DFT results

Within DFT-PBE, the germanium(1 1 1) surface (10.0 Å film, hydrogen-capped) is found to have a calculated VBM–CBM gap of 0.35 eV.
The (010) surface of Al3P2As [Imm2] (5.9 Å film) was studied in PBE0@PBE, where its calculated VBM–CBM gap equals 1.45 eV.
Within DFT-PBE, the (100) surface of Ga2AlBi3 [I-4m2] (6.7 Å film) is found to have a calculated VBM–CBM gap of 0.00 eV.
B4AlSb5 [Imm2, No. 44] was studied in DFT-PBE (remark: doubtful: the gap is so narrow that the bands may be crossed or inverted), where its calculated VBM–CBM gap equals 0.12 eV.
YInAlGaO6 [R3, No. 146] was studied in DFT (LDA), where its calculated VBM–CBM gap equals 2.76 eV.
Within DFT (r2SCAN), the defect stannite zinc gallium sulfide(1 0 1) surface (9.3 Å film) is found to have a calculated VBM–CBM gap of 2.55 eV.
Sc2S2Se [I-4m2, No. 119] was studied in DFT-PBEsol, where its calculated VBM–CBM gap equals 0.38 eV.
Within DFT-PBE, the NaMo3Se3(0001) surface [P63/m, No. 176] (9.0 Å film) (remark: doubtful: the gap is so narrow that the bands may be crossed or inverted) is found to have a calculated VBM–CBM gap of 0.06 eV.
TlInAl2Br8 [P-1, No. 2] was studied in rev-vdW-DF2, where its calculated VBM–CBM gap equals 2.24 eV.
A freestanding sheet of PbSnSe2Te [R3m, No. 160] (1 layer) was studied in optB86b-vdW, where its calculated VBM–CBM gap equals 0.00 eV.
Within HSE06@PBE, reidite (ZrSiO4) [I41/a] is found to have a calculated VBM–CBM gap of 6.30 eV. When ZrSiO4 (body-centred tetragonal, I41/amd) is measured, the band gap is 6.5 eV (approximate experimental value).
the chromium diantimonide(0 0 1) surface [Pnnm, No. 58] (4.7 Å film) was studied in DFT-PBEsol (remark: not the ground state), where its calculated VBM–CBM gap equals 0.00 eV. As measured, bulk CrSb2 (marcasite/loellingite type, Pnnm) has a band gap of 0.16 eV (300 to 550 K, thermal gap, from slope Eg/2kT, resistivity vs temperature).
Within hybrid DFT (HSE06), the ordered In0.6Al0.4P0.4As0.6(11-20) surface [R3m, No. 160] (6.2 Å film) is found to have a calculated VBM–CBM gap of 1.20 eV.
Within HSE06@PBE, strontium hydride chloride [P4/nmm, No. 129] is found to have a calculated VBM–CBM gap of 5.13 eV.
Within DFT-PBEsol, Hf2CO [R-3m, No. 166] is found to have a calculated VBM–CBM gap of 0.00 eV.
the ordered Mg0.25Cd0.25Zn0.5S(11-20) surface [P3m1, No. 156] (9.8 Å film) was studied in hybrid DFT (HSE06), where its calculated VBM–CBM gap equals 3.57 eV.